First-principles data

crystal  space group  case  theory  remark  result
IrH(PF<sub>3</sub>)<sub>4</sub>(g) + 1/8 (CH<sub>3</sub>)<sub>3</sub>CNH<sub>2</sub>(g) = Ir(s) + 4 PF<sub>3</sub>(g) + 1/2 CH<sub>4</sub>(g) + 1/8 NH<sub>3</sub>(g)  -  -  ωB97M-V with measured sublimation enthalpies  this method missed its lab check  reaction enthalpy at 298 K 2.07 eV
trivalent silicon center (three Si-Si back bonds) plus added chlorine near the (001) Si/Al<sub>2</sub>O<sub>3</sub> boundary  -  interface 1 (Al<sub>2</sub>O<sub>3</sub> on the upper Si(001) face), 0.9 Å into the Si  HSE06  one site in one model; this method missed its lab check  Fermi-contact term A<sub>iso</sub> for Si-29, atom of highest spin density, q = -1 -10.0 MHz
electron-impact ion-pair formation from gas-phase GeCl<sub>2</sub>(OH<sub>2</sub>) giving GeCl(OH<sub>2</sub>)⁺ and Cl⁻  -  -  CCSD(T)//ωB97X-D3(BJ)  not checked against measurements  thermochemical onset at 0 K 7.06 eV
pristine Cu(111)  -  bis(cyclopentadienyl)cobalt adsorbed on a full inhibitor layer of butanethiol (bound by BuSH → C4H9S* + ½ H2; 6.1 per nm²), less one molecule per cell,, supercell area of 1.48 nm²  transition-state theory on optB88-vdW//r2SCAN+rVV10  not checked against measurements; with estimated vibrations  Arrhenius E<sub>des</sub> for intact molecular desorption at 250 °C 0.58 eV; decadic logarithm of the molecular desorption rate constant in s⁻¹ at 150 °C 9.5; decadic logarithm of the molecular desorption rate constant in s⁻¹ at 250 °C 10.8; decadic logarithm of the molecular desorption rate constant in s⁻¹ at 350 °C 11.7
gaseous SiBr(OMe)⁺  -  doublet, cation of: bromo(methoxo)silicon  ωB97X-D3(BJ)  -  R_Si–Br 2.130 Å; R_Si–O 1.557 Å; θ_Br-Si-O 119 degrees
gaseous SbOF2  -  name: difluorooxoantimony  B2GP-PLYP-D3(BJ)//ωB97X-D3(BJ)  not checked against measurements  IP_vert 11.71 eV; vertical electron affinity 3.57 eV; EA_adiab 3.96 eV; anion VDE 4.35 eV
Ca-doped antipolar orthorhombic Pbca Hf<sub>0.5</sub>Zr<sub>0.5</sub>O<sub>2</sub> with 3.12% Ca on the cation sites and 1.56% charge-compensating O vacancies on the O sites  -  -3% biaxial strain relative to the polar phase's (111) plane, lowest-energy orientation for this phase, one Zr<sub>16</sub>Hf<sub>15</sub>CaO<sub>63</sub> SQS cell  r2SCAN  not checked against measurements  shortest axis of the pseudocubic unit cell 4.985 Å; intermediate edge length of the pseudocubic cell 5.055 Å; longest pseudocubic lattice parameter 5.199 Å
anatase TiO2  I41/amd  Cu on Ti's site, charge +1, spin 2, about Cs symmetry, nucleus: O with 2 Ti at 1.92 Å and 1 Cu at 1.96 Å, 1.96 Å from the atom with the most spin  HSE06  a lower, rearranged state exists  smallest-magnitude principal value of the ¹⁷O hyperfine tensor -3.76 MHz; ¹⁷O A-tensor eigenvalue of intermediate magnitude -4.31 MHz; largest-magnitude principal value of the ¹⁷O hyperfine tensor -33.2 MHz; core correction A<sub>1c</sub> to the ¹⁷O Fermi-contact hyperfine coupling 8.12 MHz
beta-Si3N4  P63/m  Tc on Si's site, in its lowest form at each charge  r2SCAN  not checked against measurements  trap level E<sub>t</sub> − E<sub>v</sub> (0/−) 2.62 eV; pressure derivative of the (0/-1) level position above the valence-band maximum 5 meV/GPa; pressure coefficient of the (0/-1) transition level relative to the conduction band, as depth below the CBM 9 meV/GPa
the gas-phase dissociation InMe2(PH3)⁺ → InMe2 + PH3⁺  -  -  ωB97M-V//ωB97X-D3(BJ)  not checked against measurements  ΔE<sub>diss</sub>(0 K) 4.80 eV
amorphous In-Zn oxide (In:Zn = 1:3)  -  O atom (bonded to 3 In and 1 Zn; 3.63 Å from the defect) at an O vacancy (charge +2; the missing O was bonded to 1 In and 4 Zn; nearest metals Zn at 2.0 Å, Zn at 2.0 Å, In at 2.3 Å, Zn at 2.8 Å and Zn at 2.9 Å)  LAK on r2SCAN geometries  such values missed their lab check; a learned potential made the glass; the sign means little, as η is near 1  ¹⁷O quadrupole coupling C_Q (eQV_zz/h) -1.44 MHz
pseudomorphic Re film on Cu(100)  -  -  RPBE  the same calculation in r2SCAN+rVV10 missed its lab check on wetting; a stack has a lower form in a 2×2 cell  formation energy per atom of monolayer 1 relative to the unstrained bulk metal (negative = wetting) 1.27 eV; per-atom energy of added monolayer 2 with the unstrained bulk metal as zero 0.66 eV; per-atom energy of added monolayer 3 with the unstrained bulk metal as zero 0.10 eV; difference in surface energy between the 1 ML-covered and clean substrate, film atoms referenced to the bulk metal 3.01 J/m^2; monolayer binding energy per adatom, relative to atoms in vacuum, for the first ML (> 0 if bound) 5.78 eV; burial energy per atom of the first monolayer, below the substrate's top layer -0.45 eV
the gas-phase dissociation Co(SiCl3)(CO)⁺ (rearranged) → Co(SiCl3) + CO⁺  -  -  ωB97M-V//ωB97X-D3(BJ)  not checked against measurements  ΔE<sub>diss</sub>(0 K) 7.92 eV
transition state of the gas-phase reaction HfCp2Cl2 + cyclo[NHSiH2NHSiH2] → Hf(NHSiH2NHSiH2(cyclo[CHCHCHCHCH]))CpCl2  -  singlet path; second reactant: a molecular model of a silazane ring of two Si; surface modeled: silicon nitride  ωB97X-D3(BJ)  -  forming Si–C bond length 2.06 Å; Mayer bond order of the incipient Si···C bond 0.70
Mo(110) with 7.2 × 10¹⁴ Cl atoms/cm² adsorbed onto its 0.5 ML (2×1) phase of threefold-hollow O  -  reaction Cl(g) → Cl(surface), cell area 1.12 nm²  RPBE//r2SCAN+rVV10  r2SCAN+rVV10 missed its lab check; a rebuilt layer, which a real surface needn't reach  mean ΔE<sub>rxn</sub> from zero up to this coverage -2.56 eV
w-AlN:Sc with Sc at 33.3% of cation sites, filling adjacent (0001) cation layers successively  -  no external stress, supercell composition Al<sub>32</sub>Sc<sub>16</sub>N<sub>48</sub>  HSE06  the same calculation in r2SCAN+rVV10 missed its lab check  high-frequency relative permittivity ε<sub>∞</sub> perpendicular to c 4.81; out-of-plane optical dielectric constant (parallel to c) 4.83
electron-attachment-induced cleavage of vapor-phase GeOCl into neutral GeCl and the atomic oxygen anion  -  -  ωB97M-V//ωB97X-D3(BJ)  not checked against measurements  thermochemical onset at 0 K 2.47 eV
the reaction CH2CN* → CHCN* + H* on Si-terminated CoSi2(111)  -  -  harmonic transition-state theory on r2SCAN+rVV10//rev-vdW-DF2  the same calculation in rev-vdW-DF2 missed its lab check on barriers  log₁₀ of the forward rate constant k<sub>f</sub> (s⁻¹) at 200 °C 3.0; log₁₀ of the forward rate constant k<sub>f</sub> (s⁻¹) at 300 °C 5.0; log₁₀ of the forward rate constant k<sub>f</sub> (s⁻¹) at 400 °C 6.4; log10 of the reverse reaction rate per site in s⁻¹ at unit coverages and 300 °C 4.5
electron-impact ion-pair formation from gas-phase TiCl<sub>2</sub>Br<sub>2</sub> giving TiClBr<sub>2</sub>⁺ and Cl⁻  -  -  ωB97M-V//ωB97X-D3(BJ)  not checked against measurements  thermochemical onset at 0 K 9.03 eV
non-crystalline HfO<sub>2</sub> with 6.7 surface OH groups per square nanometer  -  HfI4 adsorbed on a full inhibitor layer of bis(dimethylamino)dimethylsilane (bound by SiMe2(NMe2)2 + H* → SiC4H12N* + C2H7N; 1.7 per nm²), less one molecule per cell,, supercell area of 1.19 nm²  r2SCAN+rVV10  not checked against measurements; one patch of a glass that a learned potential made  molecular E<sub>ads</sub>, negative for exothermic adsorption -1.33 eV
amorphous SiO<sub>2</sub> surface carrying 4.1 × 10¹⁴ OH/cm²  -  band of the Si-O stretch of O bonded to Hf and Si (mixed with the antisymmetric Hf-O stretch of O bonded to Hf and Si; the 2nd highest in wavenumber of 3 such; one mode per cell) at the reacting site after the step O-H* + (O)2HfCl2* → (O)3HfCl* + HCl (earlier: HfCl4 binds at O-H and loses Cl as HCl, then the grafted group loses Cl as HCl to another O-H), simulation cell of 1.5 nm²  PBEsol  such values missed their lab check in r2SCAN+rVV10; one small patch, and a learned potential made the glass; the product may have lower forms  harmonic vibrational frequency 970 cm^-1
amorphous Al2O3 with 7.2 OH per nm²  -  MoCl5 adsorbed on a full inhibitor layer of pyrrole (bound by pyrrole + OH* → C4H4N* + H2O; 2.7 per nm²), 1.11 nm² cell, gas at 10 Pa  transition-state theory on r2SCAN+rVV10  not checked against measurements; one patch of a glass that a learned potential made; the slab has a lower form; with estimated vibrations  log10 θ<sub>mol</sub>,eq (fractional, non-reactive) at 400 °C -4.8
zinc–strontium neutral-atom pair in isolation  -  lowest state found, head-on (180° c.m. scattering), c.m. energies  scalar-relativistic CCSD(T)  not checked against measurements  distance of closest approach at 1 eV 2.670 Å; distance of closest approach at 3 eV 2.246 Å; distance of closest approach at 100 eV 1.059 Å; distance of closest approach at 300 eV 0.817 Å; distance of closest approach at 1000 eV 0.606 Å; distance of closest approach at 3000 eV 0.4216 Å
shorted capacitor of polar (Pca21) Hf0.5Zr0.5O2 (001) on W(110) and under Mo(110)  -  8 cation planes thick, ordered alloy, bcc W and bcc Mo strained to fit the film, abrupt single-domain model, polarization counted from cubic fluorite  PBEsol on r2SCAN+rVV10 geometries  not checked against measurements  energy asymmetry between the polar states, E(P<sub>up</sub>) − E(P<sub>down</sub>) 0.14 J/m^2